Within DFT-PBEsol, Zr2TiSn (space group P4/mmm) (remark: doubtful: the cell and its end members may not have kept one structure) is found to have an enthalpy of mixing ΔH_mix from the Pm-3m end members Ti3Sn and Zr3Sn of 15.63 meV atom⁻¹.